Simulation summary

r2SCAN+rVV10 run on solid SrF2 (Fm-3m), etch reaction SrF2(s) + HCOOH(g) → SrF(HCOO)(g) + HF(g) finished: ΔE_overall per atom removed = 4.22 eV
ωB97M-V/SMD//B3LYP-D4 run on the first transition state in the aqueous cleavage of the Si-N bond of Si(SiH3)3-NHSiH3 (a cluster model of silicon-rich nitride) by HF, 3 further explicit waters, etchant at 1 mol/L, associative path; at this point: Si-F forms finished: Si-N Wiberg bond order (bond to the leaving group) = 0.64, IAO atomic charge at the Si centre = 0.46 e, net atomic charge of the leaving N from IAO population analysis = -0.92 e, Wiberg bond order (WBO) of the forming silicon–fluorine bond = 0.16
RPBE run on an As dangling bond (backed by two Ga and one As) near the interface of Al2O3 on As-terminated GaAs(001), 1.6 Å into the GaAs from interface 2, the lower As-terminated (001) face of GaAs against Al2O3, total charge 0, reaction: As-H → H in one of that atom's back bonds (remark: one path at one site in one model; the bonds that change differ from those named; the reactants have a lower arrangement; not checked against measurements) finished: energy of the initial state relative to the neutral passivated site alone = 0.30 eV
PBEsol on r2SCAN geometries run on H-modified W(110) (7.1 H nm⁻² added to the bare surface), recoil ejection of W from the surface, W kicked along the outward surface normal, bonded to the surface by 10 W-W and 3 W-H bonds, 1.07 Å beneath the topmost atom, 0.85 nm² supercell, T = 0 K (remark: the same calculation in r2SCAN missed its lab check on differences between elements' cohesive energies; the free atom's calculated spin isn't the real one's) finished: energy required to fully detach neutral W without re-optimisation of any atomic positions = 11.55 eV